Relaxed structures from a DFT study of the aqueous oxidation of the Ge-Si bond of GeH2F-SiH3 (a cluster model of SiGe) by H2O2; 3 further explicit waters, multistep oxidation

They can include metastable forms and fragments. Learned potentials proposed many of the starting structures.

The reactants' complex (1 F, 1 Ge, 13 H, 5 O and 1 Si atoms, singlet), relaxed in B3LYP-D4 in a continuum of water:
21
pbc="F F F"
F -3.047 1.199 -1.512
Ge -1.838 0.276 -0.454
Si -2.5 -1.996 -0.783
O -0.213 -1.033 1.072
O 0.192 -0.382 2.289
O 2.055 -1.272 -0.269
O 0.829 2.083 1.448
O 2.373 1.434 -0.771
H -2.141 0.932 0.9
H -0.528 0.751 -1.098
H -3.134 -2.517 0.453
H -1.313 -2.823 -1.114
H -3.475 -2.078 -1.901
H 0.655 -1.18 0.584
H 0.39 0.554 1.992
H 2.795 -1.584 0.275
H 2.262 -0.329 -0.471
H 1.367 1.921 0.639
H 0.037 2.544 1.132
H 3.265 1.815 -0.794
H 1.969 1.685 -1.618

The products' complex (1 F, 1 Ge, 13 H, 5 O and 1 Si atoms, singlet), relaxed in B3LYP-D4 in a continuum of water:
21
pbc="F F F"
F -0.534 -2.941 -1.11
Ge 0.521 -1.814 -0.107
Si -1.248 -0.323 2.06
O 1.562 2.064 0.081
O -0.877 -0.869 0.543
O -2.085 0.435 -1.572
O 0.245 1.688 -2.283
O 1.757 -0.339 1.234
H 1.232 -1.117 -1.255
H 1.094 -2.836 0.865
H -0.68 -1.219 3.096
H -0.75 1.057 2.269
H -2.728 -0.318 2.166
H 0.998 2.64 0.619
H -1.734 -0.098 -0.821
H -2.423 -0.216 -2.206
H -0.605 1.217 -2.092
H 0.759 1.065 -2.819
H 1.068 1.941 -0.771
H 2.693 -0.592 1.276
H 1.736 0.573 0.825

An intermediate (1 F, 1 Ge, 13 H, 5 O and 1 Si atoms, singlet), relaxed in B3LYP-D4 in a continuum of water:
21
pbc="F F F"
F 0.831 -2.855 1.068
Ge 0.622 -2.894 -0.826
Si -0.02 -0.435 -1.488
O -0.313 1.345 -1.823
O -1.639 1.546 -2.387
O 1.231 -0.547 2.282
O -0.376 2.731 0.434
O -0.744 0.999 2.182
H 1.994 -3.612 -1.133
H -0.361 -4.129 -0.861
H -1.206 -0.597 -0.61
H -0.155 -0.865 -2.903
H 1.293 -0.014 -0.93
H 1.084 -1.409 1.816
H -1.437 1.745 -3.319
H 2.005 -0.147 1.853
H -0.595 1.758 1.444
H -1.127 3.344 0.387
H -0.353 2.254 -0.45
H 0.088 0.355 2.21
H -0.821 1.427 3.052

An intermediate (1 F, 1 Ge, 13 H, 5 O and 1 Si atoms, singlet), relaxed in B3LYP-D4 in a continuum of water:
21
pbc="F F F"
F -2.195 -2.715 2.664
Ge -0.81 -1.69 2.035
Si -1.88 0.2 0.93
O -0.02 0.29 0.316
O 0.292 1.52 -0.437
O 0.331 0.74 -2.801
O 2.659 2.081 0.256
O 0.816 -1.59 -1.569
H -0.011 -2.757 1.252
H -0.051 -1.39 3.351
H -1.732 1.576 1.485
H -2.337 0.124 -0.487
H -3.235 -0.126 1.58
H 0.291 1.239 -1.47
H 1.269 1.748 -0.155
H -0.544 0.803 -3.218
H 0.469 -0.223 -2.6
H 2.718 2.217 1.217
H 3.263 1.342 0.069
H 0.515 -1.059 -0.792
H 0.192 -2.33 -1.625

An intermediate (1 F, 1 Ge, 13 H, 5 O and 1 Si atoms, singlet), relaxed in B3LYP-D4 in a continuum of water:
21
pbc="F F F"
F -0.161 1.158 2.782
Ge 1.368 0.123 2.104
Si 1.406 -1.76 -2.343
O 0.325 -0.791 -1.461
O 1.013 0.441 -1.118
O -2.006 1.129 1.09
O -1.059 2.286 -0.989
O -1.85 -1.262 0.196
H 2.369 0.759 3.172
H 1.009 -1.154 2.995
H 2.577 -2.091 -1.503
H 1.823 -1.042 -3.567
H 0.578 -2.947 -2.646
H -1.66 1.669 0.283
H 1.188 0.325 -0.117
H -1.284 1.184 1.808
H -2.002 0.148 0.772
H -0.713 3.179 -0.838
H -0.267 1.715 -1.133
H -1.056 -1.181 -0.38
H -1.596 -1.887 0.895

An intermediate (1 F, 1 Ge, 13 H, 5 O and 1 Si atoms, singlet), relaxed in B3LYP-D4 in a continuum of water:
21
pbc="F F F"
F 1.599 -1.314 1.907
Ge 0.224 -1.527 0.612
Si 1.472 -0.88 -1.318
O 0.086 2.063 -0.413
O -0.141 2.525 0.937
O 1.824 1.334 2.347
O -1.582 -1.804 -1.015
O -2.313 0.845 -1.064
H -0.036 -3.017 0.865
H -0.776 -0.575 1.274
H 2.615 -0.027 -0.913
H 0.621 -0.163 -2.296
H 2.001 -2.113 -1.959
H -0.766 1.607 -0.624
H 0.574 2.049 1.444
H 1.816 0.357 2.224
H 2.689 1.621 2.016
H -2.293 -2.342 -0.633
H -1.958 -0.895 -1.096
H -2.992 1.05 -0.4
H -2.662 1.204 -1.895
